DFT results

harmonic transition-state theory on optB88-vdW//rev-vdW-DF2 run on Al(CH₃)₂Cl* → Al(CH₃)Cl* + CH₃* on Ni(111) (remark: the same calculation in rev-vdW-DF2 missed its lab check on barriers; a bond is so stretched that an adsorbate may be little more than its pieces; a pose with a barely broken bond is lower; it probably has a faster way to split) finished: log10 of the forward rate constant in s⁻¹ (200 °C) = 12.3, log10 of the forward rate constant in s⁻¹ (300 °C) = 12.2, log10 of the forward rate constant in s⁻¹ (400 °C) = 12.2
optB88-vdW//r2SCAN+rVV10 run on clean W(110) surface, HfCl4 adsorbed on a full inhibitor layer of butyl(dimethylamino)dimethylsilane (bound by SiMe2(nBu)(NMe2) → SiC8H20N* + ½ H2; 2.0 per nm²), in-plane cell area 1.48 nm² (remark: not checked against measurements) finished: molecular adsorption energy (negative if bound) = -0.59 eV
ωB97M(2)//PBE0-D3(BJ) run on gas-phase reaction Cu(mmp)2 → Cu(mmp) + mmp, mmp: 1-methoxy-2-methyl-2-propoxo (remark: not checked against measurements) finished: bond dissociation enthalpy at 298 K = 319.4 kJ/mol
ωB97M-V//ωB97X-D3(BJ) run on splitting of a free CF₃I molecule into neutral CF₂I and F fragments (remark: not checked against measurements) finished: bond dissociation energy at 0 K = 5.17 eV
r2SCAN + T-matrix and Boltzmann transport run on zinc-blende aluminum phosphide (F-43m), Si-for-Al substitution, q = +1, defect density 1×10²⁰ cm⁻³, without phonon-carrier scattering (remark: this method missed its lab check on dopants that give free carriers; the defect's scattering is probably a little low) finished: reduction of the lattice thermal conductivity at 300 K = 16 %, added thermal resistivity at 300 K = 1.7 m K/kW
r2SCAN+rVV10 run on Cu(100) slab, initially bare, with H surface coverage of 15.8 atoms per square nanometre, 1.01 nm² slab cell (remark: a rebuilt layer, which a real surface needn't reach) finished: mean Bader charge (added H bonded to 3 Cu) = -0.31 e, mean H-Cu bond length (added H bonded to 3 Cu) = 1.710 Å
transition-state theory on optB88-vdW//r2SCAN+rVV10 run on a-SiO₂ with a surface OH coverage of 4.1 per nm², reaction [C2H2N3]* + HfCl4 → Cl* + [C2H2N3]HfCl3 at a full inhibitor layer of 1,2,4-triazole (bound by triazole + OH* → C2H2N3* + H2O; 3.4 per nm²), less one molecule per cell,, 10 Pa gas pressure, 1.45 nm² cell (remark: not checked against measurements; one patch of a glass that a learned potential made; the slab has a lower form; with estimated vibrations) finished: log10 of the rate constant of the reaction from the adsorbed state in s⁻¹ (250 °C) = -1.2
DFT-r2SCAN run on aluminum antimonide (AlSb) (F-43m), glide on (111) with slip vector 1/2[1-10], shuffle plane, 3% tension along the slip-plane normal, work done against that constant stress included finished: slip vector length = 4.368 Å
a collision-limit estimate on r2SCAN-D4//PBE0-D3(BJ) run on the gas-phase reaction Sn(OMe)2 → Sn(OMe) + OMe (remark: not checked against measurements) finished: log10 of an upper bound on the high-pressure rate constant in s⁻¹ (200 °C) = -17.5, log10 of an upper bound on the high-pressure rate constant in s⁻¹ (300 °C) = -11.3, log10 of an upper bound on the high-pressure rate constant in s⁻¹ (400 °C) = -6.9
harmonic transition-state theory on optB88-vdW//rev-vdW-DF2 run on CH₃C(CH)OH(a) → CH₂C(CH)OH(a) + H(a) on the Ru(10-11) facet (remark: the same calculation in rev-vdW-DF2 missed its lab check on barriers) finished: log10 of the forward rate constant in s⁻¹ (200 °C) = 7.0, log10 of the forward rate constant in s⁻¹ (300 °C) = 8.0, log10 of the forward rate constant in s⁻¹ (400 °C) = 8.7, log10 of the backward rate constant in s⁻¹ (300 °C, per site at unit coverages) = 4.6
PBEsol on r2SCAN+rVV10 geometries run on anatase-type TiO₂ containing 1 oxygen vacancy and 2 Ti-site In for every 16 formula units, lowest-energy configuration found, zero stress, space group Pm, axes of the ideal anatase cell with a ≤ b (remark: not checked against measurements) finished: mean Born effective charge of Ti along a = 6.01 e, mean Born effective charge of Ti along b = 6.30 e, mean Born effective charge of Ti along c = 5.45 e, mean Born effective charge of In along a = 3.18 e, mean Born effective charge of In along b = 3.95 e, mean Born effective charge of In along c = 3.80 e
r2SCAN ΔSCF on r2SCAN+rVV10 geometries run on clean RuAl(110), C atom (bonded to 3 H and In) of intact adsorbed InMe3, adsorption density 1.00 nm⁻² (remark: its lab check passed, but had no case like this; at best metastable, as a reacted form is lower) finished: core-level C 1s binding energy (from the Fermi level, calibrated to one measured line) = 283.10 eV
RPBE//rev-vdW-DF2 run on reaction Al(N(CH3)2)(CH3)* → Al(CH3)* + N(CH3)2* on Mo(111) (remark: this method puts whole depositions too far uphill) finished: reaction energy (each species adsorbed separately) = 0.21 eV
HSE06 ΔSCF on r2SCAN+rVV10 geometries run on bare Si(100), with buckled dimers (p(2×2)), Cl atom (bonded to Si of the surface; 1.6 Å above the adsorbate-free surface's top heavy atom) of reacted InCl3 (split into In (on Si) and 3 × Cl (on Si)), coverage 0.85 per nm² (remark: not checked against measurements; other products may be lower) finished: core-level Cl 2p3/2 binding-energy shift (relative to Cl bonded to In in gaseous InCl3) = -2.26 eV
ωB97M-V//ωB97X-D3(BJ) run on gas-phase reaction HfCl₄ + N₂H₄ → Hf(NH₂NH)Cl₃ + HCl (remark: this method missed its lab check on activation energies; the saddle lies below the separated products) finished: activation enthalpy at 298 K (from separated reactants, singlet path) = 10.7 kJ/mol
r2SCAN+rVV10 run on wurtzite Al0.83Sc0.17N with In on 12.5% of the cation sites, stress-free, one quasi-random Al34Sc8In6N48 cell finished: mean Born effective charge of Al (perpendicular to c) = 2.60 e, mean Born effective charge of Al (along c) = 2.72 e, mean Born effective charge of In (perpendicular to c) = 2.64 e, mean Born effective charge of In (along c) = 2.87 e, mean Born effective charge of Sc (perpendicular to c) = 3.00 e, mean Born effective charge of Sc (along c) = 3.24 e